DFT results

r²SCAN on r²SCAN+rVV10 geometries predicts that intact adsorbed ClF3 on clean monoclinic HfO2(-111) slab (coverage = 0.76/nm2) (remark: at best metastable, as a reacted form is lower) has a ΔVL on adsorption with respect to the adsorbate-free substrate of 0.56 eV.

r²SCAN on r²SCAN+rVV10 geometries predicts that the adsorbed product of the step O-H* + [Cu(iPr-amd)]2 → O-Cu2(iPr-amd)* + HiPr-amd (iPr-amd = N,N'-diisopropylacetamidinato) on hydroxylated α-Al2O3(0001) (15.3 bridging OH/nm²) (coverage = 0.73/nm2) (remark: the product may have lower forms) has a ΔVL on adsorption with respect to the adsorbate-free substrate of -0.17 eV.